Simulation summary

| compound | theory | remark | enthalpy change of the reaction at 298 K [kJ mol⁻¹] | ΔrG(100 °C, 1 bar) [kJ mol⁻¹] | ΔrG(200 °C, 1 bar) [kJ mol⁻¹] | ΔrG(300 °C, 1 bar) [kJ mol⁻¹] | ΔrG(400 °C, 1 bar) [kJ mol⁻¹] |
|---|---|---|---|---|---|---|---|
| Ta(CH3)3Cl2 + SiF2 → Ta(SiF2CH3)(CH3)2Cl2 (insertion, gas phase) | ωB97M-V//ωB97X-D3(BJ) | this method missed its lab check on transition metals' reaction enthalpies | -131.7 | -70.6 | -54.2 | -38.0 | -22.0 |